First-principles data

aniline adsorbed on TiN(111), with a full layer of F in the places of the next N (undissociated, 1.08 molecules/nm²) was studied in r2SCAN+rVV10 (remark: an idealized termination), where its closest-contact distance between adsorbate C and surface Ti atoms not bonded to each other equals 3.96 Å.